- shorted FeCAP made of (001)-oriented Pca21 Hf0.5Zr0.5O2 and Mo(110) electrodes, 8 cation planes thick, ordered alloy, bcc Mo strained to fit the film, single domain, polarization counted from cubic fluorite, with Sn in place of all the outermost cations at its top interface, polarized toward the top interface: LDA on r2SCAN+rVV10 geometries (remark: not checked against measurements; an interface reacted) top-interface n-type SBH change from its stoichiometric value 0.31 eV
- dissociation of adsorbed CH3OH into adsorbed CH2OH and H on CH2CHCH2-precovered Ru(0001) (2.9 CH2CHCH2 per nm²), A = 1.02 nm²: r2SCAN+rVV10//rev-vdW-DF2 (remark: not checked against measurements) surface reaction energy ΔE, each adsorbate in its own cell -0.48 eV
- rearranged form of amorphous HfO2 with F, then modified (added HF: 6.7 per nm²), recoil ejection of HfF5 from the surface, kick along the outward normal to the group HfF5 as a whole with ligands that it shared with its neighbours, which has 2 Hf-F and 3 F-Hf bonds to the surface and whose Hf lies 1.62 Å below the highest atom, 1.19 nm² cell at 0 K: r2SCAN meta-GGA (remark: a learned potential made the glass) average Bader charge on the bonded Hf neighbours prior to recoil 2.69 e
- gaseous MoH2, name: molybdenum dihydride: binary-encounter-Bethe (BEB) theory on G0W0 levels//ωB97X-D3(BJ) (remark: not checked against measurements) total electron impact ionisation cross-section at 70 eV 7.69 Å², total electron impact ionisation cross-section at 100 eV 7.24 Å², total electron impact ionisation cross-section at 200 eV 5.55 Å², total electron impact ionisation cross-section at 500 eV 3.19 Å², total electron impact ionisation cross-section at 1000 eV 1.92 Å²
- c-In2O3, defect pair of Ga substituting for In and Ga substituting for In, charge +1, spin 1/2, on the In site with 6 O at a mean 2.18 Å and the In site with 6 O at a mean 2.19 Å, about C1 symmetry, nucleus: In with 6 O at 2.13 to 2.27 Å, 4.78 Å from the atom with the most spin: DD-PBE0 on HSE06 geometries (remark: the sign means little, as η is near 1) ¹¹⁵In nuclear quadrupole coupling constant 101 MHz
- a-InZnO (In:Zn = 1:2), O atom (bonded to 1 In and 3 Zn; 2.95 Å from the defect) at an O vacancy (charge 0; the missing O was bonded to 1 In and 3 Zn; nearest metals Zn at 1.5 Å, Zn at 1.7 Å, Zn at 1.8 Å, In at 2.8 Å and In at 2.9 Å): LAK on r2SCAN geometries (remark: such values missed their lab check; a learned potential made the glass) electric quadrupole coupling constant C_Q of the O-17 nucleus 1.16 MHz
- O-vacancy–2H complex near the interface of a HfO2 overlayer on Ge(001), depth 0.4 Å into a-HfO2 above interface 1, the upper Ge(001) face: TASK (remark: one site in one model; one charge is only metastable; includes a wider rearrangement of the stack; its rebonding leaves an atom further out short of a bond; the same calculation in HSE06 missed its lab check) energy of the 0/-1 charge transition level above the valence-band maximum of germanium 1.94 eV, energy of the 0/-2 charge transition level above the valence-band maximum of germanium 1.42 eV, energy of the -1/-2 charge transition level above the valence-band maximum of germanium 0.90 eV
- monoclinic ZrO2 [P21/c], Cl on O's site next to Y on Zr's site, charge +1, spin 1/2, on the O site with 3 Zr at a mean 2.09 Å, about C1 symmetry, nucleus: Zr with 6 O at 2.04 to 2.23 Å and 1 Cl at 2.57 Å, 4.92 Å from the atom with the most spin: HSE06 hybrid DFT (remark: this charge is never the stable one; the isotropic part lacks core polarization) b(⁹¹Zr) (axial hf coupling, A∥ = a + 2b) -3.45 MHz
- theta-Al2O3, Si substituting for Al, at the Al site with 4 O neighbors (average distance 1.77 Å), spin moment 1 μB in the 0 charge state and 0 μB in the -1 charge state: HSE06 hybrid DFT (remark: one charge is never the lowest (negative U); such barriers missed their lab check, and real ones can be far lower) classical electron capture barrier at charge 0 from the configuration coordinate diagram 0.25 eV
- shorted MIM capacitor with a wurtzite Al0.67Sc0.33N(0001) dielectric and Pt(111) electrodes, 8 cation planes, zigzag-chain ordering, coherently strained fcc Pt, abrupt single-domain, Mo-substituted first electrode plane at the top interface, P away from the top interface: LDA on r2SCAN+rVV10 geometries (remark: the same calculation in HSE06 missed its lab check; an electrode reconstructed) electron Schottky barrier height with polarization pointing away from the interface 0.55 eV, n-type Schottky barrier with polarisation pointing towards the interface 1.90 eV, hole Schottky barrier height with polarization pointing away from the interface 2.33 eV, hole Schottky barrier height with polarization pointing toward the interface 0.98 eV
- monoclinic HfO2(001) on amorphous SiO2, Hf atom (bonded to 6 O at 2.07 to 2.37 Å; 2.0 Å from the defect's centre; 4.2 Å into the monoclinic HfO2 from the interface) at an O vacancy (charge -2; 5.9 Å into the monoclinic HfO2 from the interface) in a stack: PBEsol ΔSCF on HSE06 geometries (remark: atoms' shifts narrowly missed their lab check; one small model of the interface; the frozen core made Hf's shifts 21% too large in test molecules) Hf 4f core-level shift (CLS) referenced to the same atom in the defect-free cell -1.86 eV, Hf 4f core-level shift in the initial-state approximation, with respect to the same atom in the absence of the defect -1.04 eV, Hf 4f ΔBE, final-state part (with defect minus without, same atom) -0.82 eV
- hydroxylated anatase TiO2(001), with 4.7 terminal OH per nm², surface O atom (bonded to Ti, and to Ti of the adsorbate; 0.1 Å above the adsorbate-free surface's top heavy atom; one of 2 alike) beside the adsorbed product of the step O-H* + O-Ti(C5H5)(NMe2)2* → (O)2Ti(C5H5)(NMe2)* + HNMe2 (earlier: TiCp(NMe2)3 binds at O-H and loses NMe2 as HNMe2), coverage 0.78 per nm²: HSE06 ΔSCF on r2SCAN+rVV10 geometries (remark: its lab check passed, but had no case like this; the real surface's full reconstruction is left out; the product may have lower forms) O 1s binding energy (referenced to the vacuum level of the adsorbate-free surface, calibrated to one measured line) 535.50 eV, EB(O 1s) − EB(substrate O 1s) -0.26 eV
- reaction HfCp(NH)Cl2* → HfCpNCl2* + H* on Hf/N-terminated HfN(100): harmonic transition-state theory on r2SCAN+rVV10//rev-vdW-DF2 (remark: the same calculation in rev-vdW-DF2 missed its lab check on barriers; the barrier may be too low, as DFT didn't follow the whole path) log10 of the forward rate constant in s⁻¹ at 200 °C -0.9, log10 of the forward rate constant in s⁻¹ at 300 °C 1.6, log10 of the forward rate constant in s⁻¹ at 400 °C 3.4, common logarithm of the rate constant of the back reaction in s⁻¹ per site, at 300 °C and unit coverages 2.9
- the aqueous oxidation of the Si-H bond of SiH(CH3)2-H (a cluster model of hydrogen-rich SiC or SiCO) by peracetic acid, 3 further explicit waters, etchant at 1 mol/L, one-step oxidation: ωB97M-V/SMD//B3LYP-D4 (remark: this method missed its lab check; B3LYP-D4 and ωB97M-V disagree, so the saddle may be misplaced; probably too high, as this functional overestimates saddles with a long O-O bond) gas-phase electronic contribution to ΔG‡ at 25 °C 108.3 kJ mol⁻¹, implicit solvation contribution to the free energy barrier at 25 °C -11.3 kJ mol⁻¹, zero-point energy contribution to the Gibbs free energy of activation at 25 °C -5.0 kJ mol⁻¹, ΔH‡_thermal (25 °C, excl. ZPE) 2.8 kJ mol⁻¹, ΔG‡ − ΔH‡ at 25 °C (entropic term, −TΔS‡) 41.9 kJ mol⁻¹
- a-In–Ga–Zn–O with cation ratio In:Ga:Zn = 1:1:4, Zn atom (neighbours O at 1.93, 1.95, 1.96 and 2.04 Å; nearest metal Zn at 2.82 Å; 4.26 Å from the defect) at an O vacancy (charge +1; the missing O was bonded to 4 Zn; nearest metals Zn at 1.8 Å, Zn at 2.1 Å, Zn at 3.1 Å, Zn at 3.2 Å and In at 3.4 Å): LAK on r2SCAN geometries (remark: a learned potential made the glass; it may ionize in a larger cell; this form is never the stable one in HSE06) site-projected s spin magnetisation (PAW sphere) 0.002 electrons, p-orbital spin population in the atom's PAW sphere 0.001 electrons, d spin density integrated over the atom's PAW sphere 0.001 electrons
- dissociation of adsorbed Ir(MeCp)(cyclo[CCH2CH2CHCHCH2CH2CH]) into adsorbed Ir(MeCp) and adsorbed cyclo[CCH2CH2CHCHCH2CH2CH] on iridium(100): harmonic transition-state theory on r2SCAN+rVV10//rev-vdW-DF2 (remark: the same calculation in rev-vdW-DF2 missed its lab check on barriers; a much lower path may exist; no saddle, and the path may rise further) common logarithm of the rate constant of the back reaction in s⁻¹ per site, at 300 °C and unit coverages -1.6
- the reaction Al(C2H5)(dmap)* → Al(dmap)* + C2H5* on Al-terminated Ni2Al3(10-11), dmap: 1-dimethylamino-2-propoxide: optB88-vdW//rev-vdW-DF2 (remark: the same calculation in rev-vdW-DF2 missed its lab check) transition-state energy relative to the adsorbed reactant 0.83 eV
- a-In–Ga–Zn–O with cation ratio In:Ga:Zn = 10:1:1, In atom (bonded to 5 O; 2.58 Å from the defect) at interstitial H (charge +1; as a hydroxyl; nearest metals In at 2.6 Å, In at 2.6 Å, Zn at 2.7 Å, In at 2.8 Å and In at 3.3 Å): LAK on r2SCAN geometries (remark: such values missed their lab check, which had only other elements; a learned potential made the glass) ¹¹⁵In quadrupolar coupling constant C_Q 244 MHz
- 5-atom Ni cluster adsorbed on Si(111) whose top Si atoms each carry one CH3, most stable configuration found, no reaction with the surface: r2SCAN+rVV10 (remark: this method missed its lab check; an atom lies within the surface; the lowest form lies wholly beneath the top layer; a larger cell may hold a lower, longer shape) cluster binding energy per atom vs. separated adatoms on the surface (positive = bound) 0.26 eV, single-atom removal energy, referenced to an isolated adatom on the surface 0.21 eV, formation energy per atom relative to the bulk metal 0.54 eV, reaction energy for dissociation into adsorbed fragments of 3 and 2 atoms 0.84 eV
- α-cristobalite SiO2(101) with 4.9 single silanols per nm², those unreacted O-H bonds that were held in place (5 per cell) around the step O-HfCl3* + MeOH → O-HfCl2(OMe)* + HCl (earlier: HfCl4 binds at O-H and loses Cl as HCl), 1.6 nm² cell: finite-field PBEsol (remark: not checked against measurements; the product may have lower forms; each bond is taken as a local mode) total stretching-mode intensity IIR after the reaction step (surface-normal field) 123 km/mol
- a-In–Ga–Zn–O with cation ratio In:Ga:Zn = 5:1:6, O atom (bonded to 1 In, 1 Ga and 1 Zn; to 2 In, 1 Ga and 1 Zn without the defect; 2.87 Å from the defect) at an O vacancy holding one H (charge +1; as H on metal; the missing O was bonded to 2 In and 2 Zn; nearest metals In at 1.8 Å, In at 2.1 Å, Zn at 2.4 Å, Zn at 2.7 Å and Zn at 2.9 Å): r2SCAN meta-GGA (remark: not checked against measurements; a learned potential made the glass; includes a lasting rearrangement of the glass; without the cell's charged background, about 0.2 eV higher per unit of positive charge; with the core hole its sign may differ) O 1s BE shift (initial state only) vs. mean O BE of the defect-free film -0.07 eV, initial-state ΔBE(O 1s) vs. the same atom without the defect -0.19 eV
- cubic GaAs, defect pair of Si substituting for As and an As-site vacancy, charge +1, spin 1/2, about Cs symmetry, nucleus: Ga with 3 As at 2.45 to 2.46 Å, with the most spin: DD-PBE0 on HSE06 geometries (remark: this charge is never the stable one; the isotropic part lacks core polarization) isotropic hyperfine parameter a(⁶⁹Ga) 659 MHz, anisotropic part (A∥ − a_iso)/2 of the ⁶⁹Ga hyperfine interaction 64.1 MHz
- acetylacetone (enol) adsorbed on Pt(111), with a quarter layer of O in fcc hollows (2×2), non-dissociative adsorption, θ = 0.94 nm⁻²: vdW-DF2 (remark: a bond of the surface opens) shortest C-O bond length between adsorbate and surface 1.36 Å
- Mo2C [#60], Cl at an interstitial site, most stable site, Cl next to 6 Mo and 3 C, host C displaced off the lattice sites, Cl taken from Cl2 gas: r2SCAN meta-GGA (remark: not checked against measurements; the lowest interstitial has a host atom off its site, which may take a high barrier to reach; in the undisturbed crystal it would dissolve less, bind to vacancies more strongly and perhaps move faster) dissolution energy neglecting zero-point vibrations 4.87 eV, dissolution energy including zero-point vibrational energy 4.92 eV
- the reaction Rh(C2H4)2(Cp)* + O* → Rh(C2H4)2* + cyclo[CH(O)CHCHCHCH]* on Rh(111) precovered with 5.1 O per nm², 1.57 nm² cell: RPBE//rev-vdW-DF2 (remark: only an estimate, as no saddle converged; the clean surface's cell may differ in width; the clean surface's value is doubtful; it binds differently on the clean surface) ΔETS relative to the clean surface (gas-phase reference for both) 0.28 eV
- exit-channel complex of the gas-phase Hf(CH3O)4 + Zn(C2H5)2 → Hf(C2H5)(CH3O)3 + Zn(C2H5)(CH3O) ligand exchange, spin singlet: ωB97X-D3(BJ) Zn–O separation for the bond created by the reaction 1.94 Å, zinc-oxygen bond order from Mayer analysis for the bond that the reaction forms 0.42
- wurtzite GaN [P63mc], Mn on Ga's site next to P on N's site, charge +2, spin 1, about C3v symmetry, nucleus: Ga with 4 N at 1.93 to 1.95 Å, 5.77 Å from the atom with the most spin, mean of 6 alike: r2SCAN on HSE06 geometries CQ(⁶⁹Ga) -5.86 MHz, net unpaired spin inside the atomic Voronoi polyhedron 0.001 electrons
- Hf [#194], substitutional Se solute on the Hf site at the (0001) deformation fault (I2): RPBE on r2SCAN geometries (remark: not checked against measurements; a lower structure may be missing) segregation energy at the site closest to the fault plane (negative = bound) -0.515 eV
- short-circuited TiN(111)/Al0.67Sc0.33N(0001)/TiN(111) capacitor with a wurtzite film and Ti-terminated electrodes, 8 cation planes thick, ordered alloy with zigzag chains of the rarer cation, rock-salt TiN strained to fit the film, abrupt single-domain model, polarized from bottom to top, with one added N atom in the layer of cation plane 5 from the bottom, one per 55 Å², neutral cell, planes counted from the interface that the polarization points away from: r2SCAN+rVV10 (remark: not checked against measurements; the electrode is strained by up to 5.6%) layer-resolved defect-induced band shift vs. EF (cation layer 1) 0.07 eV, layer-resolved defect-induced band shift vs. EF (cation layer 2) 0.32 eV, layer-resolved defect-induced band shift vs. EF (cation layer 3) 0.52 eV, layer-resolved defect-induced band shift vs. EF (cation layer 4) 0.64 eV, layer-resolved defect-induced band shift vs. EF (cation layer 5) 0.83 eV, layer-resolved defect-induced band shift vs. EF (cation layer 6) 0.48 eV
- rutile GeO2 [#136], Cr substituting for Ge, charge 0, spin 1, about D2h symmetry, nucleus: Ge with 6 O at 1.87 to 1.91 Å, 3.43 Å from the atom with the most spin, mean of 4 alike: PBEsol on HSE06 geometries (remark: the isotropic part lacks core polarization) isotropic ⁷³Ge hyperfine constant -2.54 MHz, ⁷³Ge dipolar hyperfine constant T (A∥ = a_iso + 2T) -0.15 MHz
- 2H-WS2 [#194], defect pair of Nb substituting for W and H at an interstitial site, 2H polytype, experimental lattice, charge 0, C2v symmetry: HSE06 hybrid DFT average distance between the defect H atom and 2 neighboring W atoms 1.836 Å
- H-capped Ge(111) (H:Ge = 1:1 in the top layer) carrying 7.2 adsorbed O per nm², reaction O(g) → O(surface), cell area 1.25 nm²: rev-vdW-DF2//r2SCAN+rVV10 (remark: r2SCAN+rVV10 missed its lab check on metals) average reaction energy from zero to this coverage -5.62 eV